First-principles data

harmonic transition-state theory on RPBE//rev-vdW-DF2 predicts that the Cp_ad → CHCHCHCHCH_ad reaction on the (100) face of Rh has a log10 of the forward rate constant in s⁻¹ at 200 °C of 1.6, a log10 of the forward rate constant in s⁻¹ at 300 °C of 3.5, a log10 of the forward rate constant in s⁻¹ at 400 °C of 4.8 and a log10 of the reverse rate coefficient in s⁻¹ at 300 °C of 9.0.